DFT results

When GaInO3 II (wavelength: 280) is calculated with HSE06 with independent particles, the electronic permittivity by independent particles on HSE06's bands is 3.60 and the Abbe number on HSE06's bands is 33.2. We ran HSE06 with independent particles on Zn2SrAs2 (P-3m1, #164) (wavelength: 589) and found that its electronic permittivity by independent particles on HSE06's bands is 9.57. We ran HSE06 with independent particles on HgCd2Se2S (Cmc21) (wavelength: 589) and found that its electronic permittivity by independent particles on HSE06's bands is 6.13.